DFT results

ScIn2P2As (P-6m2) was studied in r2SCAN+rVV10, where its calculated bandgap energy equals 0.0 eV.
ordered Ba0.5Ca0.5SnO3 (P4/mmm) was studied in SevenNet-0 (machine-learned potential), where its C44 equals 59.39 GPa, its Poisson's ratio (Voigt–Reuss–Hill average) equals 0.275, its polycrystalline longitudinal elastic wave velocity vl equals 6.234 km/s, its aggregate shear-wave velocity VS equals 3.471 km/s and its elastic Debye temperature θD equals 476.9 K.
ordered Hf0.5Zr0.5Cl4 (P2) (+1% equibiaxial strain in (001)) was studied in optB88-vdW, where its strain-induced change in total energy equals 0.706 meV atom⁻¹ and its mean in-plane stress (negative in compression) equals 0.406 GPa.
ordered Ba0.5Sr0.5ZrO3 (Pmm2) was studied in PBEsol, where its softest optical mode frequency at q = 0 (negative if unstable) equals 49.89 1/cm, its average high-frequency dielectric constant equals 4.761 and its n∞ (orientational average) equals 2.182.
Within r2SCAN, bcc indium (remark: doubtful) is found to have an avg. Fermi velocity vF of 15.04 10⁵ m/s.
Within rSCAN, face-centered cubic actinium is found to have a cell volume per atom of 46 Å³ per atom.
Within PET-OMAD-S (machine-learned potential), Ba2InNbO6 (P4/mmm) is found to have a softest optical mode frequency at q = 0 (negative if unstable) of -178.9 1/cm.
Within PET-MAD-S 1.6 (machine-learned potential), Ga2AlSb3 (P3m1) (remark: without LO-TO splitting) is found to have a highest Γ-point phonon frequency of 322 1/cm.